HfMn6Sn4Ge2 (P6/mmm)
functional: PET-OMat-S (machine-learned potential)
volume: 16 Å3/atom

W$_2$MoCrC$_4$ (No. 25), Pmm2 ordering, 22% unlike pairs
functional: PET-OMat-S (machine-learned potential)
volume: 10 Å3/atom

CaAl$_2$ZrO$_6$ (No. 123)
functional: rigid-ion Morse (force field)
volume: 10 Å3/atom

lithium orthotitanate (No. 63), uniaxial strain ∥ [001]: -0.5%
functional: PBE
volume: 10 Å3/atom